Simulation summary

Crystal  Symmetry  Theory  Remark  Result
TaFe5  F-43m, cubic  r²SCAN  -  mean Bader charge (Ta) 1.05 e; mean Bader charge (Fe) -0.21 e
Ca2W3O8  Cm, monoclinic  r2SCAN+U  -  gap slope with pressure 6.5 meV/GPa; calculated gap slope with log volume -0.94 eV; calculated least direct gap slope with log volume -0.62 eV; hydrostatic bulk modulus 145 GPa
ScAl5  Cmmm  r²SCAN  -  permittivity at 633 nm (ε1) -17; permittivity at 633 nm (ε2) 42
YNpO4(OH)2  P-1, triclinic  r²SCAN  -  nearest neighbours (O–H) 0.97 Å; nearest neighbours (Np–O) 1.90 Å; nearest neighbours (Y–O) 2.24 Å
Sm2SeO6  P21/c  r²SCAN  -  distance to the next valence band 0.00 eV
C10H14Cl2N8O3  P-1, triclinic  r2SCAN+rVV10  -  distance to the next valence band 0.00 eV
Ti3CSe3  P21/m  r²SCAN  metallic, and in good metals electrons carry most of the heat  bulk over shear modulus 1.21; longitudinal sound speed 4.99 km/s; transverse sound speed 3.12 km/s; mean sound speed 3.44 km/s; Debye temperature 398 K; minimum lattice thermal conductivity 0.94 W/(m K)
Na2TlIrCl8  P2/m  r2SCAN with spin–orbit coupling  -  r2SCAN gap with the coupling 0.89 eV